Computed values

ruthenium zinc tin germanide (Ru4Zn2SnGe) (No. 123), (111)-oriented surface by r2SCAN+rVV10 → electron work function 4.46 eV
Bi4SnTe7 (P-3m1) by HSE06 → calculated smallest direct band-gap energy Eg,dir 0.67 eV
Ba31O30(OH)Br (No. 107) by PBE0 → magnetic moment per atom 0.00 Bohr magnetons per atom
Ni3IrSe8 (R-3), (11-23) surface by r2SCAN → surface energy 0.52 J m⁻²
scandium tantalum nitride (ScTa2N) (No. 139), (110)-oriented surface by r2SCAN → surface energy 2.02 J m⁻²
BaSrHfNbO6 (No. 216) by r2SCAN → ρ 7.09 g/cm3, formation energy ΔEcp relative to the most competing phases 54 meV per atom, E_coh 6.70 eV per atom, density of states at the Fermi energy 0.24 per eV per atom
barium silver silicide (Ba4Ag3Si20) (No. 161), (10-11)-oriented surface by r2SCAN → surface energy 0.88 J m⁻²
lutetium magnesium oxide (Lu2Mg3O6) (No. 36) by HSE06 → calculated smallest direct band-gap energy Eg,dir 5.62 eV
Fe3Ga2 intermetallic (No. 139), (110)-oriented surface, slab: large by RPBE → DFT (RPBE) adsorption energy for O* 0.14 eV
NdTa2O5N (No. 62) by HSE06 → volume 12.7 Å3/atom
Hf2TiO6 (P21/c) by derived from HSE06, and from the study of self-trapping (r2SCAN, with the carrier's self-interaction removed), with any spin-orbit correction → calculated electron polaron level relative to the valence band maximum, with any spin-orbit correction to Eg 2.85 eV
TaSiS (No. 129) by r2SCAN → bulk modulus K 58 GPa